Calculated properties

When C₃Ge₃Ta₂V₄ (space group C2/c) is calculated with r²SCAN, the nearest neighbours (V–C) is 2.05 Å, the nearest neighbours (Ta–C) is 2.14 Å and the nearest neighbours (V–Ge) is 2.63 Å. When Ca6Rh2In (space group Immm) is calculated with r²SCAN, the nearest neighbours (Rh–Rh) is 2.72 Å, the nearest neighbours (Ca–Rh) is 2.87 Å, the nearest neighbours (Rh–In) is 2.94 Å and the nearest neighbours (Ca–In) is 3.27 Å. When Cl₈Na₂Ni₃ (space group R3̄m) is calculated with r2SCAN+U, the nearest neighbours (Ni–Cl) is 2.42 Å and the nearest neighbours (Na–Cl) is 2.77 Å. When Ca₄RhSn₈ (space group Pmm2) is calculated with r²SCAN, the nearest neighbours (Rh–Sn) is 2.55 Å, the nearest neighbours (Sn–Sn) is 2.92 Å and the nearest neighbours (Ca–Sn) is 3.21 Å.